Task: estimate the DFT-PBEsol result for hexagonal MgHgS2 (space group P6_3mc).
Answer: atomic volume 24.0 Å3/atom

Task: estimate the mBJ result for zinc blende AlSb.
Answer: computed bandgap energy 1.76 eV
Experiment gives it a band gap of 1.65 eV (indirect).

Q: What does DFT-PBE give for orthorhombic SnCs2GeI4Br2 (space group Pmmm) ((1,1) superlattice)?
A: The computed bandgap energy is 0.97 eV.

Task: estimate the DFT (LDA) result for tetragonal Pt2Ti2SiGe (space group P-4m2) ((2,2) superlattice).
Answer: computed bandgap energy 0.88 eV

Q: What does MACE-MPA-0 (machine-learned potential) give for tetragonal Ga3As2Bi (space group I-4m2)?
A: The enthalpy of formation is -0.20 eV/atom.

Task: estimate the DFT-PBE result for trigonal HgTlPt2Mg2Si2 (space group P3m1) ((2,2) superlattice).
Answer: enthalpy of formation -0.34 eV/atom

Task: estimate the DFT-PBEsol result for monoclinic GaAlSc2N4 (space group P2/m) ((2,2) superlattice).
Answer: hole conductivity effective mass (directional harmonic mean) 0.416 m_e

Q: What does HSE06+D3(BJ) give for hexagonal CeLaCl6 (space group P-6) (remark: doubtful)?
A: The computed bandgap energy is 4.09 eV.